Cu3Au-type HfRh3 / revTPSS / near-Fermi-level density of states (DOS, window half-width ≈ 0.4 eV): 0.835 states/eV per atom
ordered W0.25Mo0.75(110) [P4/mmm], thickness t = 8.9 Å / DFT (PBEsol) / average nearest-neighbor distance ⟨d_NN⟩: 2.649 Å / distance between the top and bottom atomic planes of the slab: 6.518 Å / min. internuclear distance: 2.641 Å
ordered Al0.75In0.25N(010) [Cm], thickness t = 6.4 Å / DFT (PBEsol) / ionization potential: 5.6 eV
Y2PCl3 [P4/mmm], silicon-for-phosphorus substitution (Si_{P}), on 1 of 4 sublattice sites / DFT (PBEsol) (remark: doubtful) / near-Fermi-level density of states (DOS, window half-width ≈ 0.4 eV): 0.193 states/eV per atom